{"compound": "Ti6Sn2O", "space_group": "Fm-3m", "system": "(111) surface, 19.1 Å film", "method": "r2SCAN+D3(BJ)", "electronic density of states near the Fermi level (within about 0.2 eV) [states/eV per atom]": 1.178}
{"compound": "Ti-Cu-Al compound Ti2Cu3Al", "space_group": "Cmmm", "method": "DFT (PBEsol)", "calculated band gap [eV]": 0.00}
{"compound": "nickel gold tin antimonide (NiAuSnSb)", "space_group": "P3m1", "system": "(11-20) surface, film 6.2 angstroms in thickness", "method": "HISS+SOC", "remark": "doubtful: it includes the strain energy of another functional's geometry", "γ_surf [J m-2]": 0.93}
{"compound": "Ta-Nb-W-Mo compound TaNb2W4Mo", "space_group": "Pmmm", "system": "vanadium replacing niobium, 1 out of 8", "method": "PET-MAD-S 1.6 (machine-learned potential)", "substitutional energy [eV]": -0.09}
{"compound": "Hf2SnSSe5", "space_group": "Cm", "system": "2D sheet, layer number N = 1", "method": "HSE06+D3", "calculated Eg (direct) [eV]": 1.608}
{"compound": "rhodium tin sulfide (RhSnS)", "space_group": "P-1", "system": "point defect Sb_{S}, 1 out of 12", "method": "r2SCAN+rVV10", "substitutional energy [eV]": 1.35}
{"compound": "Ga9TeSe5S3", "space_group": "P31m", "system": "middle pair", "method": "rVV10", "remark": "doubtful: the reference from which the result counts may be unsound", "defect–defect interaction energy (negative if attractive) [eV]": -0.030}
{"compound": "ordered ZrSe0.5Te1.5", "space_group": "Pm", "system": "2D sheet, 2-layer slab", "method": "r2SCAN meta-GGA", "electronic density of states near the Fermi level (within about 0.2 eV) [states/eV per atom]": 0.153}
{"compound": "Ba-Ga-Al compound BaGa2Al4", "system": "(110)-cut slab, thickness ≈ 9 Å, indices referred to the ordered cell, Ge substituted for the outermost Ga", "method": "DFT (PBEsol)", "mean distance to the closest neighbouring atom [Å]": 2.693, "distance between the outermost atomic planes [Å]": 7.404, "nearest-neighbour separation between a substitutional atom and the host film [Å]": 2.523}
{"compound": "RuO2 (ruthenium(IV) oxide)", "space_group": "P42/mnm", "system": "point defect N_{O}, with 12.5% nitrogen", "method": "optB88-vdW", "electronic density of states near the Fermi level (within about 0.4 eV) [states/eV per atom]": 0.703}
{"compound": "Pd3Au8", "space_group": "C2/m", "system": "(100) surface, 8.6 Å film", "method": "r2SCAN+D3(BJ)", "electronic density of states near the Fermi level (within about 0.2 eV) [states/eV per atom]": 0.293}
{"compound": "LiInSe2", "space_group": "R-3m", "system": "(10-10) surface, 11.2 Å film", "lab value": "bulk LiInSe2 (Pna21): band gap 2.86 eV", "method": "HISS", "calculated band gap [eV]": 0.00}
{"compound": "molybdenum cobalt nickel silicide (MoCoNi2Si5)", "space_group": "I-4m2", "system": "(1 0 0) surface, film 5.6 angstroms in thickness", "method": "vdW-DF2", "remark": "doubtful: it includes the strain energy of another functional's geometry", "γ_surf [J m-2]": 1.19}
{"compound": "Cu-Zn-Al compound Cu3ZnAl2", "space_group": "Imma", "system": "point defect Al_{Zn}^{0}, 24-atom simulation cell", "method": "HSE03", "electronic density of states near the Fermi level (within about 0.4 eV) [states/eV per atom]": 0.166}
{"compound": "(1 1 0)-oriented CuBO2 surface", "space_group": "I-42d", "system": "film 6.1 angstroms in thickness", "method": "SevenNet-0+D3(BJ) (machine-learned potential)", "γ_surf [J m-2]": 0.73}
{"compound": "Mn-Fe-Ni compound MnFe5Ni6", "space_group": "P4/mmm", "method": "r2SCAN meta-GGA", "electronic density of states near the Fermi level (within about 0.4 eV) [states/eV per atom]": 0.578, "spin polarisation in the vicinity of the Fermi level [%]": -46.43, "largest single-site spin moment (m_max) [μB]": 3.428}
{"compound": "ordered Cs0.5Rb0.5LiSe", "space_group": "P4mm", "method": "HSE06 hybrid DFT", "calculated maximum bandgap in the neighbourhood of the Fermi energy [eV]": 3.250, "calculated energy separation between the highest filled and lowest empty states [eV]": 3.250}
{"compound": "scandium zirconium selenide (ScZrSe)", "system": "(101)-cut slab, thickness ≈ 10 Å, indices referred to the ordered cell, Ge substituted for the outermost Sc", "method": "r2SCAN meta-GGA", "electronic density of states near the Fermi level (within about 0.2 eV) [states/eV per atom]": 0.842}
{"compound": "palladium zirconium silicide (Pd2ZrSi2)", "space_group": "I4/mmm", "method": "DFT (PBEsol)", "electronic density of states near the Fermi level (within about 0.4 eV) [states/eV per atom]": 0.510, "polycrystalline shear modulus in the Voigt-Reuss-Hill approximation [GPa]": 59.77, "polycrystalline Young's modulus (Hill) [GPa]": 161.1, "second-order elastic constant C11 [GPa]": 220.9, "second-order elastic constant C12 [GPa]": 133.9, "second-order elastic constant C13 [GPa]": 153.7}
{"compound": "Zn2SeMoO7", "space_group": "P21", "system": "point defect As_{O} (site 6 of 7), 1 out of 28", "method": "DFT (PBEsol)", "M_tot per cell [μB]": 1, "largest single-site spin moment (m_max) [μB]": 0.347}
{"compound": "palladium sulfide (Pd3S2)", "space_group": "R32", "method": "TM", "electronic density of states near the Fermi level (within about 0.2 eV) [states/eV per atom]": 0.372}
{"compound": "Mg2Si", "space_group": "Fm-3m", "system": "(311) surface, 22.9 Å film", "method": "HSE06 hybrid DFT", "E_vac − E_VBM [eV]": 3.96}
{"compound": "thallium zinc chloride (TlZnCl3)", "space_group": "C2/m", "system": "(0 0 1) surface, film 19.4 angstroms in thickness", "method": "r2SCAN meta-GGA", "γ_surf [J m-2]": 0.08}
{"compound": "Na4SiCN4", "space_group": "C2/m", "method": "DFT (PBEsol)", "bulk modulus K [GPa]": 41}